Calculated properties

fluorinated m-ZrO₂(-111) with 18.0 F/nm², top Zr atom (originally bonded to already come out onto the surface, 6.4 Å from its site, and has 6 F) carrying 2 Cl (the surface has 2 F fewer), rebuilt surface, 1.33 nm² simulation cell / r2SCAN+rVV10 (remark: the surface has many rebuilt forms, and lower ones may exist; the surface is metastable, as it has a lower form) / Bader charge of the Zr atom 2.65 e / total Bader charge of the ligands -1.21 e / outward displacement of the Zr atom 0.01 Å / length of the Zr atom's shortest bond to the surface 2.19 Å / number of the Zr atom's remaining bonds to the surface 3